Q: What does HSE06 hybrid DFT give for triclinic Hf3ZrO8 in P-1 (remark: without LO-TO splitting)?
A: The highest zone-center phonon is 771 cm⁻¹.

Q: What does r2SCAN meta-GGA give for triclinic Ag24Mg7VF48 in P-1?
A: The formation energy is -2.0 eV per atom.

Task: estimate the an optimally tuned hybrid (PBE-based) result for Zn2SnSiP4 in I-4.
Answer: tuned share of exact exchange at short range 22.9 % and spread of the Wannier function that it's tuned on 3.10 Å²

Task: estimate the r2SCAN meta-GGA result for a neutral missing N atom (V_N) in monoclinic Ti4BN2 in C2/m.
Answer: change of the net moment by a vacancy 0.00 μB